Within DFT-HSE06, a magnesium atom occupying a beryllium lattice site in Be₂SrK₂F₈ (space group No. 166) (substituted fraction x = 1/8) is found to have an energy of substitution of 0.57 eV.
Within DFT-PBEsol, a nitrogen atom occupying a carbon lattice site (site 2 of 6) in NbTa₂Hf₃C₆ (space group No. 25) (16.7% N substitution) is found to have an average DOS within approximately ±0.4 eV of the Fermi level of 0.287 states/eV per atom.
Within optB88-vdW, Au₂NiSb₆(112̄0) (space group No. 162) (d_slab = 6.8 Å) (remark: doubtful: it includes the strain energy of another functional's geometry) is found to have a surface energy per unit area of 0.61 J m-2.
Within TM, a neutral In vacancy in MgSc2In (space group Pmmm) (32-atom cell) is found to have an average DOS within approximately ±0.4 eV of the Fermi level of 0.986 states/eV per atom.
Within DFT-PBEsol, Co₂Fe₂Mn₃(101̄1) (space group No. 166) (d_slab = 10.5 Å) (remark: doubtful) is found to have an E_vac − E_F of 4.53 eV.
Within DFT-PBEsol, Cu₂NiPt₃Co₂ (space group No. 2) is found to have a net magnetic moment μ of 0.60 μB/atom.
An aluminum atom occupying a gallium lattice site in GaIn₂Sb₃ (space group No. 4) (substituted fraction x = 1/4) was studied in DFT-r2SCAN, where its energy of substitution equals -0.12 eV.
The (001) surface of Pd2Te (space group I4/mmm) (8.2 Å film) was studied in DFT-r2SCAN, where its surface energy per unit area equals 0.97 J m-2.
Within DFT-PBEsol, a neutral rhodium-on-copper antisite defect in Ga₂CuRh₂MnTi₂ (space group No. 115) (32-atom simulation cell, with respect to the elemental phases) is found to have a formation energy E_f of -1.16 eV.
AgPdCaSi₂(100) (space group No. 119) (d_slab = 4.2 Å) was studied in HSEsol (remark: doubtful), where its average DOS within approximately ±0.2 eV of the Fermi level equals 0.278 states/eV per atom.
Ga2TeS (space group C2/m) was studied in DFT (LDA), where its theoretical E_g^dir equals 0.583 eV.
Within PET-OMat-S (machine-learned potential), a boron atom occupying a carbon lattice site in ZnC (space group No. 164) (substituted fraction x = 1/18) (remark: doubtful: it includes the strain energy of another functional's geometry) is found to have an energy of substitution of 0.84 eV.
Within rVV10, a two-dimensional (2D) nanosheet of OsO₂Cl₂ (space group No. 139) (3-layer-thick film) (remark: doubtful: the cells may be in different spin or electronic states, so their differences needn't come from the stated change) is found to have an E_vac − E_F of 7.16 eV.
Within DFT-PBEsol, Cu₈Au₂Ge(110) (space group No. 12) (d_slab = 9.6 Å) is found to have an E_vac − E_F of 4.70 eV.
The (001) surface of TiMnSb (space group P4/nmm) (6.0 Å film) was studied in r2SCAN+rVV10 (remark: doubtful: it includes the strain energy of another functional's geometry), where its surface energy per unit area equals 0.83 J m-2.
Within r2SCAN+rVV10, Ir substituting for Bi in MgBi2O6 (space group P42/mnm) (1 in 8) is found to have an energy of substitution of 0.52 eV.
Within DFT (LDA), a (112̄0) slab of rubidium hexafluorohafnate (Rb₂HfF₆) (space group No. 164) (d_slab = 6.1 Å) is found to have an ionisation energy of 8.05 eV.
Within HSE12, a two-dimensional (2D) nanosheet of boron monoselenide (BSe) (space group No. 166) (4-layer-thick film) is found to have an ionisation energy of 5.70 eV.
Within DFT-r2SCAN, a neutral platinum-on-gallium antisite defect (site 2 of 2) in Ga₃Pt₁₂Mg (space group No. 123) (32-atom simulation cell, with respect to the elemental phases) is found to have a formation energy E_f of 2.13 eV.
Within r2SCAN+rVV10, the neutral oxygen vacancy (next to 1 Fe) in FeSr₂O₃F (space group No. 107) (28-atom simulation cell, with respect to the elemental phases) (remark: doubtful: it includes the strain energy of another functional's geometry) is found to have a formation energy E_f of 5.43 eV.
A neutral copper-on-yttrium antisite defect (next to 2 Cu and 5 Pd) in CuPd₃Y₄ (space group No. 25) (simulation box of 32 atoms) was studied in DFT-r2SCAN, where its mean outward NN displacement Δr around the defect equals -0.123 Å and its greatest distance moved by any host atom equals 0.235 Å.
W2Co3Cu2Ni (space group C2) was studied in DFT (LDA) (remark: doubtful: it includes the strain energy of another functional's geometry), where its W₂Co₃Ni₃–W₂Co₃Cu₃ mixing energy (R32 endmembers as reference) equals -9.070 meV per atom.
A (001)-oriented slab of ferrous fluoride (FeF₂) (approx. thickness 10 Å, Cl instead of the outermost F) was studied in HSE12s, where its theoretical energy band gap equals 4.07 eV.
Al₃V₂(110) (space group No. 83) (d_slab = 8.5 Å) was studied in optB86b-vdW, where its E_vac − E_F equals 4.20 eV.